crystal; case; functional; remark; mean length of the stretching bonds [Å]
α-cristobalite SiO2(101) with 4.9 single silanols per nm²; band of the symmetric W-F stretch of F bonded to W (one mode per cell) at the reacting site after the step O-SiMe3* + WF6 → O-WF5* + SiMe3F (earlier: SiMe3(NMe2) binds at O-H and loses NMe2 as HNMe2), 1.6 nm² cell; DFT (PBEsol); the product may have lower forms; 1.850